Simulation summary

Calculations on a Ti₃GaN(0 1 1) slab in #63 with r²SCAN yield a surface energy of 2.16 J/m2. Calculations on a Hf₅C₄N(101̄10) slab in #166 (slab: large) with RPBE yield an adsorption energy of H by RPBE of -0.30 eV. Calculations on Ti₄CuAu₃ in #99 with r²SCAN yield an energy of formation of -0.39 eV/atom. With r²SCAN, we obtain for a Mg₂Ti₃O₈(1 1 0) slab in #212 a surface energy of 0.94 J/m2. With r²SCAN, we obtain for Ni2Pd6CuAu3Al6 in Cm a density of 10.18 g/cm³, an energy above competing phases of 68 meV/atom, a cohesive energy of 4.45 eV/atom and a states at Fermi level of 0.32 per eV per atom. Calculations on Re₄TcC₃ in #194 with r²SCAN yield a density of 16.43 g/cm³, an energy above competing phases of 45 meV/atom, a cohesive energy of 7.44 eV/atom and a states at Fermi level of 0.31 per eV per atom. With r²SCAN, we obtain for the (110) surface of Zn7Ge(SH)8Cl8 in P1 a surface energy of 0.18 J/m2. Calculations on P on S's site in Li4Zn3S5 in P-4m2 with the study of a defect (r²SCAN, along one configuration coordinate) yield a defect's Huang-Rhys factor of 7.4. Calculations on a neutral N vacancy in Ti2W7N10 in I4/mmm with r²SCAN yield a change of the net moment by a vacancy of 0.00 μB. With r²SCAN+U, we obtain for triclinic iron(III) vanadate a shear modulus of 43 GPa and a Young's modulus of 113 GPa. With RPBE, we obtain for a CaLaCoNiAl₄(0 0 1) slab in #11 an adsorption energy of N by RPBE of -1.04 eV. With HSE06+D3, we obtain for TlYSe2 in R-3m a volume of 27.5 Å³/atom.